| crystal | system | functional | remark | result |
|---|---|---|---|---|
| gas-phase reaction TaF5(thf) → TaF5 + THF | thf: tetrahydrofuran | CCSD(T)//PBE0-D3(BJ) | not checked against measurements | bond dissociation enthalpy at 298 K 130.0 kJ/mol |
| gas-phase reaction Sb(OiPr)3 → Sb(OiPr)2 + OiPr | - | ωB97M(2)//PBE0-D3(BJ) | not checked against measurements | bond dissociation enthalpy at 298 K 333.7 kJ/mol |
| gas-phase reaction Ge(C5Me5)2 → Ge(C5Me5) + C5Me5 | - | ωB97M-V//PBE0-D3(BJ) | not checked against measurements | bond dissociation enthalpy at 298 K 241.6 kJ/mol; Gibbs energy of reaction at 298 K and 1 bar 176 kJ/mol; Gibbs energy of reaction at 500 K and 1 bar 127 kJ/mol; Gibbs energy of reaction at 700 K and 1 bar 78 kJ/mol |
| gas-phase reaction W(NtBu)2Me2 → W(NtBu)2Me + Me | - | r2SCAN-D4//PBE0-D3(BJ) | - | bond dissociation enthalpy at 298 K 314.3 kJ/mol |
| the gas-phase reaction Sn(nPr)Cl3 → SnCl3 + nPr | - | r2SCAN-D4//PBE0-D3(BJ) | - | bond dissociation enthalpy at 298 K 246.2 kJ/mol |
| gas-phase reaction SiFCl3 → SiFCl2 + Cl | - | ωB97M(2)//PBE0-D3(BJ) | - | bond dissociation enthalpy at 298 K 470.2 kJ/mol |
| gas-phase reaction Fe(mmp)2 → Fe(mmp) + mmp | mmp: 1-methoxy-2-methyl-2-propoxo | ωB97M-V//PBE0-D3(BJ) | not checked against measurements | bond dissociation enthalpy at 298 K 460.1 kJ/mol; Gibbs energy of reaction at 298 K and 1 bar 398 kJ/mol; Gibbs energy of reaction at 500 K and 1 bar 353 kJ/mol; Gibbs energy of reaction at 700 K and 1 bar 309 kJ/mol |
| gas-phase reaction Zn(dmp)2 → Zn(dmp) + dmp | dmp: 3-dimethylaminopropyl | r2SCAN-D4//PBE0-D3(BJ) | not checked against measurements | bond dissociation enthalpy at 298 K 300.8 kJ/mol |
| the gas-phase reaction LaCl3(NMe3) → LaCl3 + NMe3 | - | ωB97M-V//PBE0-D3(BJ) | not checked against measurements | bond dissociation enthalpy at 298 K 140.7 kJ/mol; Gibbs energy of reaction at 298 K and 1 bar 91 kJ/mol; Gibbs energy of reaction at 500 K and 1 bar 55 kJ/mol; Gibbs energy of reaction at 700 K and 1 bar 19 kJ/mol |
| gas-phase reaction GeMe3(NHMe) → GeMe3 + NHMe | - | PBE0-D3(BJ) | not checked against measurements | bond dissociation enthalpy at 298 K 326.0 kJ/mol; reaction entropy at 298 K and 1 bar 170 J/(mol K) |
| gas-phase reaction SbEt → Sb + Et | - | ωB97M(2)//PBE0-D3(BJ) | - | bond dissociation enthalpy at 298 K 193.7 kJ/mol |
| the gas-phase reaction TeCl(NH2) → TeCl + NH2 | - | r2SCAN-D4//PBE0-D3(BJ) | not checked against measurements; spin-orbit coupling is treated only roughly | bond dissociation enthalpy at 298 K 222.7 kJ/mol |
| gas-phase reaction Cr(CO)5(OH2) → Cr(CO)5 + H2O | - | ωB97M-V//PBE0-D3(BJ) | this method missed its lab check; a structure keeps a stray imaginary mode | bond dissociation enthalpy at 298 K 70.4 kJ/mol; Gibbs energy of reaction at 298 K and 1 bar 33 kJ/mol; Gibbs energy of reaction at 500 K and 1 bar 7 kJ/mol; Gibbs energy of reaction at 700 K and 1 bar -19 kJ/mol |
| gas-phase reaction Rh(EtCp)(chd) → Rh(EtCp) + chd | chd: 1,3-cyclohexadiene | r2SCAN-D4//PBE0-D3(BJ) | not checked against measurements | bond dissociation enthalpy at 298 K 353.5 kJ/mol |
| gas-phase reaction Nb(NtBu)(NMe2)3 → Nb(NtBu)(NMe2)2 + NMe2 | - | r2SCAN-D4//PBE0-D3(BJ) | not checked against measurements | bond dissociation enthalpy at 298 K 328.3 kJ/mol |
| gas-phase reaction Ga(NMe2)2(OH) → Ga(NMe2)2 + OH | - | PBE0-D3(BJ) | not checked against measurements | bond dissociation enthalpy at 298 K 419.9 kJ/mol; reaction entropy at 298 K and 1 bar 150 J/(mol K) |